DFT results

Formula; Space group; System; Theory; Result
Sb2Se3V3; P-62m; +2.4% strain along [0001], no Poisson relaxation; PBEsol; "⟨dNN⟩ 2.564 Å; shortest Se nearest-neighbour distance 2.469 Å; maximum first-shell bond length around selenium 2.481 Å"
NiSbZn; F-43m; ε_[111] = +1%, uniaxial; PBEsol; volume 16.7 Å³ per atom